DFT results

[r²SCAN] YScIr₂ in P4/mmm: mean Bader charge (Y) = 1.67 e, mean Bader charge (Sc) = 1.64 e, mean Bader charge (Ir) = -1.66 e